Computed values

[r2SCAN meta-GGA] tetragonal SrTiRhP2 (I-4m2, tetragonal): bulk modulus = 81 GPa
[r2SCAN meta-GGA] CaCu4Si2 (Cmmm): bulk modulus = 109 GPa
[r2SCAN meta-GGA] monoclinic CaEu2Cu2O6 (C2/c, monoclinic): bulk modulus = 117 GPa
[r2SCAN meta-GGA] antiperovskite La3SnC: bulk modulus = 66 GPa
[r2SCAN meta-GGA] phenakite-type dilithium tetrafluoroberyllate: bulk modulus = 54 GPa
[r2SCAN meta-GGA] CaLa2Sn9 (P4/mmm): bulk modulus = 56 GPa
[r²SCAN+rVV10] cubic lanthanum monoxide (I-43m, cubic): bulk modulus = 78 GPa
[r2SCAN meta-GGA] Fe2MnAl (P4mm): bulk modulus = 117 GPa
[r2SCAN meta-GGA] tetragonal CaIn (I4/mmm, tetragonal): bulk modulus = 38 GPa
[r2SCAN meta-GGA] tetragonal Ca2Ir4Ga3Sn (P-4m2, tetragonal): bulk modulus = 127 GPa
[r²SCAN+rVV10] Li2SeO3 (P-1): bulk modulus = 31 GPa
[r2SCAN meta-GGA] monoclinic HfTaNiP (P2_1/m, monoclinic): bulk modulus = 209 GPa
[r2SCAN meta-GGA] tetragonal Cu7Ag (I4/mmm, tetragonal): bulk modulus = 152 GPa
[r²SCAN+rVV10] BaRhGa (P4/nmm): bulk modulus = 31 GPa
[r2SCAN meta-GGA] ScCo2GeC (Cmcm): bulk modulus = 181 GPa
[r2SCAN meta-GGA] tetragonal Mg4RhIn3 (P4/mmm, tetragonal): bulk modulus = 57 GPa
[r²SCAN+rVV10] triclinic CaB2O(OH)6·2H2O (P-1, triclinic): bulk modulus = 51 GPa
[r2SCAN meta-GGA] tetragonal ZrMnGa5 (P4/mmm, tetragonal): bulk modulus = 96 GPa
[r2SCAN meta-GGA] tetragonal SrScIn (P4/nmm, tetragonal): bulk modulus = 36 GPa
[r2SCAN meta-GGA] WCo5Ga4 (P4/mmm): bulk modulus = 181 GPa
[r2SCAN meta-GGA] monoclinic Y4Zn2In5 (P2/m, monoclinic): bulk modulus = 62 GPa
[r2SCAN meta-GGA] orthorhombic CaMgPtGa (Amm2, orthorhombic): bulk modulus = 61 GPa
[r²SCAN+rVV10] triclinic C22H16N2 (P-1, triclinic): bulk modulus = 14 GPa
[r2SCAN meta-GGA] KReO4 (I41/a): bulk modulus = 25 GPa [expt.: bulk modulus = 18 GPa]
[r2SCAN meta-GGA] tetragonal Fe2Ni9Zn (P4/mmm, tetragonal): bulk modulus = 204 GPa
[r2SCAN meta-GGA] rhombohedral Sc2AgZn16 (R3m, rhombohedral): bulk modulus = 99 GPa
[r2SCAN meta-GGA] tetragonal Pd2Zn2In (P4/mbm, tetragonal): bulk modulus = 119 GPa
[r2SCAN meta-GGA] tetragonal V4Ru5Cu (P4/mmm, tetragonal): bulk modulus = 253 GPa
[r²SCAN+rVV10] H2O (Cmc21): bulk modulus = 15 GPa [expt.: H2O (ice I, P63/mmc): bulk modulus = 8.73 GPa (270 K, adiabatic)]
[r2SCAN meta-GGA] cubic YMgAg2 (Fm-3m, cubic): bulk modulus = 71 GPa
[r2SCAN meta-GGA] monoclinic Yb2CuGe6 (C2/m, monoclinic): bulk modulus = 76 GPa
[r2SCAN meta-GGA] Hf2MnCo3 (R-3m): bulk modulus = 162 GPa